DFT results

According to HISS, vanadium molybdenum manganese silicide (VMo2Mn6Si3) (C2/m, monoclinic) has an electronic density of states near the Fermi level (within about 0.4 eV) of 0.587 states/eV per atom.